{"formula": "3C-SiC", "sg": "F-43m", "case": "Ga on Si's site, charge -1", "xc": "HSE06 (partly with r²SCAN force constants) + T-matrix", "remark": "not checked against measurements; the defect's scattering is probably a little low; a weak resonance can come from the cell's size", "resonance frequency for phonon scattering [THz]": 5.8}